Computed values

Calculations on Tl$_2$Cu$_2$ZrTe$_4$ in C222, #21 with r2SCAN+rVV10 yield a shear modulus of 13 GPa and a Young's modulus of 35 GPa.

Calculations on YSbSe$_3$ in Pnma, #62 with r2SCAN+rVV10 yield a shear modulus of 17 GPa and a Young's modulus of 44 GPa.

Calculations on TaNi$_5$ in C2/m, #12 with r2SCAN+rVV10 yield a shear modulus of 97 GPa and a Young's modulus of 256 GPa.

With r2SCAN+rVV10, we obtain for BaGaGe in P6$_3$/mmc, #194 a shear modulus of 38 GPa and a Young's modulus of 91 GPa.